{"formula": "amorphous InGaZnO_x (In/Ga/Zn molar ratio 1/1/2)", "case": "O atom (bonded to 1 In, 1 Ga and 2 Zn at 1.83 to 2.36 Å), sample 8, generated by quenching, no defect introduced", "xc": "r2SCAN", "remark": "such values missed their lab check; a learned potential made the glass", "¹⁷O QCC (C_Q) [MHz]": -1.94, "EFG asymmetry parameter η": 0.84}